formula  space group  functional  bulk modulus [GPa]
orthorhombic Th<sub>3</sub>Al<sub>4</sub>  Immm, No. 71  r2SCAN  80
orthorhombic CaHg<sub>2</sub>Se<sub>2</sub>S  Cmc2<sub>1</sub>, No. 36  r2SCAN+rVV10  46